Formula & Space group & Theory & net magnetic moment μ [Bohr magnetons per atom] \\
\hline
Sc3MnAl3Ge2 & P-62m & DFT (r2SCAN) & 0.0 \\